First-principles data

HSE06 gives Si on N's site in wurtzite GaN (space group P63mc) (charge 0, spin 1/2, about C1 symmetry, nucleus: Ga with 3 N at 1.91 to 1.93 Å and 1 Si at 2.31 Å, 2.31 Å from the atom with the most spin) (remark: the isotropic part lacks core polarization) a ⁶⁹Ga A-tensor eigenvalue of least magnitude of 137 MHz, a middle principal value of A(⁶⁹Ga) by magnitude of 138 MHz and a principal value of A(⁶⁹Ga) with the greatest magnitude of 342 MHz.